[DFT (PBEsol)] Eu2BiSb2 (Immm, No. 71), +2% [010] uniaxial strain: cell length a = 4.356 Å, b-axis length = 7.833 Å, unit-cell parameter c = 8.780 Å, D_calc = 8.385 g/cc, mean distance to the closest neighbouring atom = 3.210 Å, distance from bismuth to the closest atom in its first coordination shell = 3.200 Å
[r2SCAN+rVV10] SnO (Cmce): cell length a = 4.522 Å, b-axis length = 5.150 Å, unit-cell parameter c = 12.11 Å, D_calc = 6.343 g/cc, mean distance to the closest neighbouring atom = 2.142 Å [measured: SnO (cubic or tetragonal): density 6.446 g/cm³]